DFT results

GaSiTe$_4$ (space group I$\bar{4}$), Ge$_{\mathrm{Ga}}$ center, 1 of 8 replaced / LDA (remark: doubtful: it includes the strain energy of another functional's geometry) / substitution energy E$_{sub}$ 0.67 eV
V$_7$Ge (space group Pm$\bar{3}$), As$_{\mathrm{Ge}}$ center, 1 of 4 replaced / MS-PBEl (remark: doubtful: it includes the strain energy of another functional's geometry) / substitution energy E$_{sub}$ -0.43 eV
AlPtNb$_6$ (space group Pm$\bar{3}$), Sn$_{\mathrm{Al}}$ center, 1 of 4 replaced / r²SCAN+SOC / substitution energy E$_{sub}$ 0.42 eV
Nb$_5$Se$_4$ (space group I4/m), Ni$_{\mathrm{Nb}}$ center (7-fold site), 1 of 15 replaced / r²SCAN+rVV10 (remark: doubtful: it includes the strain energy of another functional's geometry) / substitution energy E$_{sub}$ 1.00 eV
Ga$_8$P$_5$As$_3$ (space group P1), S$_{\mathrm{As}}$ center (site 3 of 3), 1 of 6 replaced / PBEsol (remark: doubtful) / substitution energy E$_{sub}$ 0.27 eV
InPd$_7$Ge$_2$ (space group Fmmm), Sb$_{\mathrm{Ge}}$ center, 1 of 6 replaced / vdW-DF (remark: doubtful: it includes the strain energy of another functional's geometry) / substitution energy E$_{sub}$ 0.59 eV
GaCu$_2$La$_2$ (space group P4/mbm), In$_{\mathrm{Ga}}$ center, 1 of 6 replaced / HSE06 (remark: doubtful: it includes the strain energy of another functional's geometry) / substitution energy E$_{sub}$ -0.26 eV
Al$_3$Ni$_2$PtCo$_6$ (space group P$\bar{1}$), Fe$_{\mathrm{Ni}}$ center, 1 of 4 replaced / HSE06 (remark: doubtful: it includes the strain energy of another functional's geometry) / substitution energy E$_{sub}$ -0.90 eV
Bi$_2$Mg$_2$Sr (space group P$\bar{1}$), Ca$_{\mathrm{Sr}}$ center, 1 of 5 replaced / PBEsol / substitution energy E$_{sub}$ 0.40 eV
Sn$_2$InMg$_9$ (space group P4/mmm), Zn$_{\mathrm{In}}$ center, 1 of 4 replaced / PET-OMat-S (machine-learned potential) / substitution energy E$_{sub}$ 0.20 eV
Zn$_2$SbNi$_3$O$_8$ (space group R$\bar{3}$m), Ga$_{\mathrm{Zn}}$ center, 1 of 4 replaced / r2SCAN (remark: not the ground state) / substitution energy E$_{sub}$ -1.06 eV
Ta$_2$CN (space group P$\bar{6}$m2), Si$_{\mathrm{C}}$ center, 1 of 8 replaced / MS-B86bl (remark: doubtful: it includes the strain energy of another functional's geometry) / substitution energy E$_{sub}$ 3.43 eV
δ-Al3Ni2 (space group P-3m1), Sc substituting for Al (6-fold site), 1 in 18 / SCAN (remark: doubtful: it includes the strain energy of another functional's geometry) / substitution energy E$_{sub}$ 1.04 eV
tetragonal TiSrO$_3$ (space group I4/mcm), Re$_{\mathrm{Ti}}$ center, 1 of 8 replaced / r²SCAN+D3(BJ)-ATM / substitution energy E$_{sub}$ 5.56 eV
GaCu$_3$Y$_2$Ge$_4$ (space group C222), Li$_{\mathrm{Cu}}$ center (4-fold site), 1 of 9 replaced / optPBE-vdW (remark: doubtful: it includes the strain energy of another functional's geometry) / substitution energy E$_{sub}$ -0.68 eV
Heusler Pd$_2$MgSb, Sn$_{\mathrm{Sb}}$ center, 1 of 8 replaced / SevenNet-0 (machine-learned potential) / substitution energy E$_{sub}$ -0.29 eV
Nb3V2N5 (space group P-6m2), O substituting for N (next to 3 Nb and 3 V), 1 in 20 / HSE06 / substitution energy E$_{sub}$ -1.34 eV
Sn$_3$Zn$_5$Sr$_2$ (space group Cmm2), Ba$_{\mathrm{Sr}}$ center (next to 4 Sn and 12 Zn), 1 of 6 replaced / HSE06 / substitution energy E$_{sub}$ -0.13 eV
ScLiK$_2$Cl$_6$ (space group I4/m), Tl$_{\mathrm{K}}$ center, 1 of 10 replaced / HSE06 / substitution energy E$_{sub}$ 2.05 eV
Pb2Sn4S3Se3 (space group P2/m), In substituting for Sn (site 1 of 2), 1 in 8 / PET-OMAD-S (machine-learned potential) / substitution energy E$_{sub}$ 0.09 eV
Al$_3$Zr$_2$ (space group Fdd2), W$_{\mathrm{Zr}}$ center, 1 of 12 replaced / PBEsol / substitution energy E$_{sub}$ 1.36 eV
δ-WC, Cr$_{\mathrm{W}}$ center, 1 of 18 replaced / r2SCAN / substitution energy E$_{sub}$ 1.01 eV
LiZrRhSn (space group F-43m), Pd substituting for Rh, 1 in 8 / vdW-DF-C09 (remark: doubtful: it includes the strain energy of another functional's geometry) / substitution energy E$_{sub}$ 1.11 eV
Pd6NiCu (space group P4/mmm), Fe substituting for Ni, 1 in 4 / PBEsol / substitution energy E$_{sub}$ -0.61 eV
delafossite CuLaO$_2$, Li$_{\mathrm{Cu}}$ center, 1 of 8 replaced / PBEsol / substitution energy E$_{sub}$ -1.83 eV
IrRu$_3$ (space group P6$_3$/mmc), Cu$_{\mathrm{Ru}}$ center, 1 of 18 replaced / r2SCAN / substitution energy E$_{sub}$ 0.90 eV
Heusler MnCo2Si (space group Fm-3m), Na substituting for Si, 1 in 8 / PET-OMat-S (machine-learned potential) / substitution energy E$_{sub}$ 4.10 eV
Ti2ZrMoC4 (space group R3m), Sc substituting for Zr, 1 in 4 / PBEsol / substitution energy E$_{sub}$ 0.23 eV
In2Ga3Sb5 (space group F222), Hg substituting for Ga (site 2 of 2), 1 in 9 / PBEsol+D3 (remark: doubtful: it includes the strain energy of another functional's geometry) / substitution energy E$_{sub}$ 0.81 eV
Ti5VC2N4 (space group Cm), Hf substituting for Ti (site 4 of 5), 1 in 15 / LDA (remark: doubtful: it includes the strain energy of another functional's geometry) / substitution energy E$_{sub}$ 0.14 eV
A15 AuTa$_3$, Nb$_{\mathrm{Ta}}$ center, 1 of 24 replaced / HSE06 (remark: doubtful: it includes the strain energy of another functional's geometry) / substitution energy E$_{sub}$ -0.12 eV
Pd3Ag7 (space group P-1), Cd substituting for Ag (site 3 of 4), 1 in 21 / PBEsol / substitution energy E$_{sub}$ -0.65 eV